{"formula": "tetragonal intermetallic Mg₂Ga₂Al", "sg": "P4/mbm", "xc": "GGA-PBEsol", "density [g cm⁻³]": 3.78, "N(EF) [per eV per atom]": 0.37}
{"formula": "orthorhombic zirconium tantalum niobium boride (ZrTa₂NbB₄)", "sg": "Pmm2", "xc": "r2SCAN meta-GGA", "density [g cm⁻³]": 10.36, "ΔE vs. competing phases [meV/atom]": 26, "cohesive energy (E_coh) [eV atom⁻¹]": 7.43, "N(EF) [per eV per atom]": 0.23}
{"formula": "MoAlB MAB phase", "sg": "Cmcm", "expt.": "density 6.373 g/cm³", "xc": "GGA-PBEsol", "density [g cm⁻³]": 6.46, "N(EF) [per eV per atom]": 0.24}
{"formula": "tetragonal Cs₃KHBr₅", "sg": "P4mm", "xc": "r²SCAN+rVV10", "density [g cm⁻³]": 3.94, "ΔE vs. competing phases [meV/atom]": 39, "cohesive energy (E_coh) [eV atom⁻¹]": 2.96}